Computed values

crystal, symmetry, system, theory, remark, result
rutile magnesium fluoride, "P4₂/mnm, tetragonal", Sc replacing Mg, HSE06, this method missed its lab check on levels, full width at half maximum of the emission band at 300 K for hole capture at charge 0 0.83 eV
ordered Hf₀.₅Zr₀.₅O₂, "P2₁, monoclinic", "H replacing O, ordered alloy, lattice site 2a, coordination shell Zr ×2, Hf ×1, O ×1 at avg. 2.21 Å", DD-RSH-CAM, the carriers may be the host's own; a charge may not be stable; this method missed its lab check on levels, full width at half maximum of the emission band at 300 K for hole capture at charge 0 0.66 eV
rutile titanium dioxide, "P4₂/mnm, tetragonal", Ta in an interstitial position, HSE06, a lower state may be missing; a less sure level; an unsure finite-size correction; the guest may have taken a host atom's site; this method missed its lab check on levels, full width at half maximum of the emission band at 300 K for hole capture at charge +4 0.65 eV
bixbyite In2O3, Ia-3, "Ag on In's site, on the 24d site with 6 O neighbours at a mean 2.19 Å", DD-RSH-CAM, -, luminescence band width at 300 K for capture of an electron by the defect with charge +1 0.59 eV
zinc-blende GeSi, F-43m, Gd on Si's site, HSE06, not converged with the cell's size; a charge may not be stable; not checked against measurements, luminescence band width at 300 K for capture of an electron by the defect with charge 0 0.30 eV
cubic calcium fluoride, -, Si replacing Ca, DD-RSH-CAM, -, full width at half maximum of the emission band at 300 K for hole capture at charge -1 0.93 eV
beta-Si3N4, P63/m, "C on N's site, on the 2c site with 3 Si neighbours at a mean 1.73 Å", HSE06, not checked against measurements, luminescence band width at 300 K for capture of an electron by the defect with charge 0 0.71 eV
zinc-blende InP, F-43m, Bi on P's site, DD-RSH-CAM, -, luminescence band width at 300 K for capture of an electron by the defect with charge +1 0.21 eV